{"compound": "trigonal Li₂TeCl₆", "space_group": "P3̄1m", "system": "nanosheet, 3L", "method": "r²SCAN+D3(BJ)-ATM", "ionisation energy [eV]": 7.5}
{"compound": "orthorhombic BaCrO₄ (barium chromate)", "space_group": "Cmcm", "system": "(100) facet, 7.7 Å thick layer", "method": "LDA+U", "ionisation energy [eV]": 7.2}
{"compound": "monoclinic Y₂NiF₈", "space_group": "C2/m", "system": "(110) facet, 5.5 Å thick layer", "method": "r2SCAN", "ionisation energy [eV]": 5.6}
{"compound": "rhombohedral MgPb₃S₄", "space_group": "R3̄m", "system": "(112̄0) facet, 10.1 Å thick layer", "method": "HISS", "ionisation energy [eV]": 5.0}
{"compound": "orthorhombic BiInS₃", "space_group": "Pnma", "system": "(001) facet, 13.0 Å thick layer", "method": "r²SCAN+SOC", "ionisation energy [eV]": 6.2}
{"compound": "NaSnBr3", "space_group": "Cmc21", "system": "sheet, 1 layer", "method": "LDA", "ionisation energy [eV]": 6.7}
{"compound": "Bi₂Te₃ (bismuth telluride)", "system": "neutral Bi vacancy defect (5-fold site) in a sheet, 30-site supercell", "method": "r²SCAN+D3(BJ)", "ionisation energy [eV]": 4.8}
{"compound": "tetragonal Cd₄AsSe₂I", "space_group": "I4̄2m", "system": "(100) facet, 15.6 Å thick layer", "method": "optPBE-vdW", "ionisation energy [eV]": 5.2}